First-principles data

r²SCAN run on GaSiCN (space group P3m1), temperature: 300 finished: κ_L,c(300 K) from DFT (r2SCAN) + phonon BTE = 174.66 W/(m·K)
r²SCAN run on chalcopyrite CuBSe2, temperature: 300 finished: κ_L,c(300 K) from DFT (r2SCAN) + phonon BTE = 7.91 W/(m·K)
r2SCAN+D4 run on Ge2Si4As (space group P-3m1, trigonal), temperature: 300 finished: κ_L,c(300 K) from DFT (r2SCAN) + phonon BTE = 3.57 W/(m·K)
r2SCAN+rVV10 run on Al2SbTe (space group P-3m1, trigonal), temperature: 300 finished: κ_L,c(300 K) from DFT (r2SCAN) + phonon BTE = 1.82 W/(m·K)
r²SCAN run on HgAsP (space group Pna21), temperature: 300 finished: κ_L,c(300 K) from DFT (r2SCAN) + phonon BTE = 1.36 W/(m·K)
r²SCAN run on In6WO12 (space group R-3, rhombohedral), temperature: 300 finished: κ_L,c(300 K) from DFT (r2SCAN) + phonon BTE = 4.01 W/(m·K)
r²SCAN run on Cu2BeSnSe4 (space group I-4), temperature: 300 finished: κ_L,c(300 K) from DFT (r2SCAN) + phonon BTE = 6.37 W/(m·K)
r²SCAN run on YBO3 (space group R-3c), temperature: 300 finished: κ_L,c(300 K) from DFT (r2SCAN) + phonon BTE = 6.48 W/(m·K)